Simulation summary

crystal, space group, case, functional, remark, result, measured
RbLiO, "Pnma, #62", -, r2SCAN, -, formation energy -1.52 eV per atom, -
CuAu3S2, P-1, -, DD-r2SCANH with spin-orbit coupling, -, excess of the least direct gap over the band gap by DD-r2SCANH 0.05 eV, -
SrB₂O₄, "Aea2, #41", -, HSE06, -, calculated least direct gap 7.03 eV, -
CsLiPtS₂, "Fmmm, #69", -, r2SCAN+rVV10, -, magnetic moment 0.00 μB per atom, -
Ag₂SnTe₃, "Cc, #9", -, HSE06, -, calculated least direct gap 0.48 eV; density 5.86 g/cm³; energy above competing phases -22 meV/atom, -
Rb₂PdI₅Br, "P42₁2, #90", -, HSE06, -, calculated band gap 0.73 eV, -
HfTaAl₃C₄, "P6̄m2, #187", -, PBE, -, density 7.80 g/cm³; energy above competing phases 38 meV/atom; cohesive energy 6.62 eV/atom; states at Fermi level 0.14 per eV per atom, -
Cs₂Nb₃Tc₃Te₆, "P6̄, #174", -, HSE06, -, calculated least direct gap 1.06 eV; calculated band gap with spin-orbit coupling 0.97 eV, -
Tb₃NbO₇, "Amm2, #38", -, PBE, -, density 7.47 g/cm³; energy above competing phases 36 meV/atom, -
η-carbide Nb₄Ni₂C, -, -, r2SCAN+rVV10, -, volume 14.1 Å³ per atom, -
SrMnCr2S6, C2/m, -, PBE, -, largest atomic moment 2.74 μB; magnetisation 0.00 T; lead of parallel spins over the best other order -27 meV per magnetic atom, -
Mn₂Rh₃As, "P3̄m1, #164", "double counting: fixed, kelvin: 600", "PBEsol+DMFT at 600 K with a fixed double counting, paramagnetic", -, paramagnet's gap by DMFT 0.0 eV; paramagnet's largest lasting local moment along one axis by DMFT 3.9 μB; largest instantaneous local moment along one axis by DMFT 4.04 μB, -
YMnCu, "Imma, #74", -, r2SCAN, -, density 6.24 g/cm³; cohesive energy 3.87 eV/atom; states at Fermi level 0.617 per eV per atom, -
MnHfF₆, "R3̄, #148", -, r2SCAN, -, volume 16.0 Å³ per atom, -
TaVO₄, "I4₁md, #109", -, PBE, -, density 7.31 g/cm³; energy above competing phases 4 meV/atom; cohesive energy 6.94 eV/atom; states at Fermi level 0.28 per eV per atom, -
RbTh2Se6, Immm, -, r2SCAN, -, bulk modulus 40 GPa, -
GaP₃O₉, "P6̄c2, #188", -, G0W0 with the Bethe-Salpeter equation (from r2SCAN), "estimated for the indirect exciton, with the direct one at 7.85 eV", calculated optical gap by G0W0 and the Bethe-Salpeter equation 7.56 eV, -
ScAu₂, "I4/mmm, #139", spin-paired calculation, r2SCAN, -, calculated band gap 0.00 eV, -
SrCaPb, F-43m, -, r2SCAN, -, density 4.63 g/cm³; energy above competing phases 74 meV/atom; cohesive energy 2.92 eV/atom, -
MgIn2S4, P3m1, -, r2SCAN, -, formation energy -0.97 eV per atom, -
La₂FeAs₄, "P2₁, #4", -, r2SCAN, -, density 6.29 g/cm³; energy above competing phases 112 meV/atom; cohesive energy 4.43 eV/atom; states at Fermi level 0.42 per eV per atom, -
Li₃Mn₄O₇, "R3, #146", -, r2SCAN, -, calculated least direct gap 0.70 eV, -
SrZn(CN₂)₂, "I4̄2d, #122", -, G0W0 with the Bethe-Salpeter equation (from r2SCAN), -, energy of the lowest direct exciton by G0W0 and the Bethe-Salpeter equation 5.40 eV; calculated binding energy of the exciton that the optical gap counts 0.98 eV, -
maricite NaFePO₄, -, -, r2SCAN, -, density 3.74 g/cm³; energy above competing phases 10 meV/atom; cohesive energy 5.09 eV/atom, "density 3.66 g/cm³ (maricite, measured specific gravity, natural mineral)"
CsLaHfO₄, "Pnma, #62", -, HSEsol, -, calculated least direct gap 4.94 eV; calculated band gap with spin-orbit coupling 4.84 eV; density 7.59 g/cm³; energy above competing phases 152 meV/atom, -
TiNb2Br7, I4/mmm, -, r2SCAN+D4, -, volume 28.3 Å³ per atom, -
SrIr, "P6₃/mmc, #194", -, r2SCAN, -, formation energy -0.36 eV per atom, -
CsN₅, "I4cm, #108", -, the RPA on formation and cohesion (on r2SCAN's orbitals), -, formation energy by the RPA 0.12 eV per atom, -
NaLaHf₂S₆, "C2/m, #12", -, r2SCAN, -, shear modulus 18 GPa; Young's modulus 44 GPa, -
Ca₂YN₂, "R3m, #160", -, r2SCAN, -, calculated band gap 0.00 eV, -
NaFePdF₆, "P312, #149", -, "PET-OMat, harmonic (on a structure that the potential relaxed and DFT didn't)", -, lowest optical phonon at Γ (negative if imaginary) by a learned potential 94 cm⁻¹; highest phonon at Γ without the LO shift by a learned potential 465 cm⁻¹; lowest phonon among the waves that double the cell (negative if imaginary) by a learned potential -6 cm⁻¹; top of the phonon spectrum by a learned potential 492 cm⁻¹, -
LiFe₄GaO₈, "R3m, #160", -, r2SCAN, -, formation energy -1.81 eV per atom, -